Ga₃BP₄ (Amm2, No. 38) by r2SCAN => hole effective mass (harmonic mean over directions) 0.238 mₑ
LiBGeS₄ (C2, No. 5) by PBEsol (remark: doubtful) => hole effective mass (harmonic mean over directions) 0.741 mₑ
ordered In₀.₂Ga₀.₈P₀.₈Sb₀.₂ (Imm2, No. 44) by r2SCAN => hole effective mass (harmonic mean over directions) 0.314 mₑ
MgHg₂Zn₃Te₆ (P3m1, No. 156) by PBEsol => hole effective mass (harmonic mean over directions) 0.116 mₑ
Zr₃Pt₂NiGe₃ (P3m1, No. 156), +1% biaxial strain in (11-20), no Poisson relaxation by PBEsol => hole effective mass (harmonic mean over directions) 0.515 mₑ, elastic strain energy 3.991 meV/atom, average of the two in-plane principal stresses (tension taken as positive) 3.404 GPa
Cd3MgS2Te2 (Pmm2) by PBEsol => hole effective mass (harmonic mean over directions) 0.255 mₑ
SrTa₂Sb₂O₁₁ (Cm, No. 8) by r2SCAN (remark: doubtful) => hole effective mass (harmonic mean over directions) 7.622 mₑ
CsRbNaAs (P6₃mc, No. 186), at 2 GPa by HSE06 (remark: doubtful: two programs disagree under PBEsol) => hole effective mass (harmonic mean over directions) 1.058 mₑ
C₈H₁₄O₆Te₂ (P-1, No. 2) by LDA (remark: doubtful) => hole effective mass (harmonic mean over directions) 2.832 mₑ
cubic perovskite AgTaO₃ by mTASK => hole effective mass (harmonic mean over directions) 1.602 mₑ
PbS (P6₃mc, No. 186), (0001) plane strained biaxially by +2% by r²SCAN+rVV10 => hole effective mass (harmonic mean over directions) 0.484 mₑ, elastic strain energy 3.813 meV/atom, average of the two in-plane principal stresses (tension taken as positive) 1.046 GPa [observed: unstrained PbS (halite, Fm-3m): hole mass 0.1 m_e (density-of-states)]
CsSrCO₃F (P-6m2, No. 187), -3% biaxial strain in (11-20), no Poisson relaxation by LDA (remark: doubtful) => hole effective mass (harmonic mean over directions) 1.931 mₑ